DFT results

SrZn2AlGe (space group Imm2), (112) surface, ending in Zn over SrZnAl by DFT (r2SCAN) => work function φ 3.50 eV
Pt7Cu intermetallic (space group Fm-3m), (110) surface plane, top layer Pt3Cu, then 4 Pt by DFT (r2SCAN) => work function φ 5.14 eV
YRu4P12 (space group Im-3), (100) surface, ending in YP4 over 4 P by DFT (r2SCAN) => work function φ 4.68 eV
C (space group Fd-3m), (110) surface plane, top layer a half layer of C, then C by DFT (r2SCAN) => work function φ 4.82 eV [lab value: C (diamond, Fd-3m): work function 4.8 eV (natural diamond)]